First-principles data

DFT (PBEsol) run on C3NSc8 (R-3m) finished: density of states N(E) averaged over approximately E_F ± 0.4 eV = 0.737 states/eV per atom
BEEF-vdW run on IrNi2Zn4 (I4/mmm) finished: density of states N(E) averaged over approximately E_F ± 0.4 eV = 0.390 states/eV per atom
r2SCAN+SOC run on CoGe2In3Sc3 (P31m) finished: density of states N(E) averaged over approximately E_F ± 0.4 eV = 0.415 states/eV per atom
r2SCAN meta-GGA run on C2PtTi3 (P6_3/mmc) finished: density of states N(E) averaged over approximately E_F ± 0.4 eV = 0.517 states/eV per atom
HSE12s+SOC run on Ni4Si2Zr3 (P31m) finished: density of states N(E) averaged over approximately E_F ± 0.4 eV = 0.554 states/eV per atom
HSE06 hybrid DFT run on FeRh2Se4 (P-1) finished: density of states N(E) averaged over approximately E_F ± 0.4 eV = 0.218 states/eV per atom, maximum atom-resolved spin moment = 2.073 μ_B
HSE06 hybrid DFT run on AlB2 (P6/mmm) finished: density of states N(E) averaged over approximately E_F ± 0.4 eV = 0.095 states/eV per atom
r2SCAN+rVV10 run on TeTi5 (Cmmm), neutral V_{Ti} defect (site 3 of 3), 36 atoms/cell finished: density of states N(E) averaged over approximately E_F ± 0.4 eV = 1.172 states/eV per atom
GFN1-xTB (tight binding) run on C8NbSi7 (P-4m2), In_{Si} defect (site 3 of 3), site fraction 1/14 finished: density of states N(E) averaged over approximately E_F ± 0.4 eV = 0.334 states/eV per atom
r2SCAN meta-GGA run on PbFCl-type CeOCl (P4/nmm) (remark: doubtful: the run may have ended in a false, metastable or unconverged electronic or spin state) finished: density of states N(E) averaged over approximately E_F ± 0.4 eV = 1.014 states/eV per atom, spin polarization near the Fermi level = 99.53 %
DFT (PBEsol) run on ordered Ba2.5Sr2.5Mg (C2/m), Sc_{Sr} defect (13-fold site), site fraction 1/15 finished: density of states N(E) averaged over approximately E_F ± 0.4 eV = 1.432 states/eV per atom
DFT-LDA run on MgPdSi2Sr (I-4m2), neutral V_{Pd} defect, 25 atoms/cell finished: density of states N(E) averaged over approximately E_F ± 0.4 eV = 0.338 states/eV per atom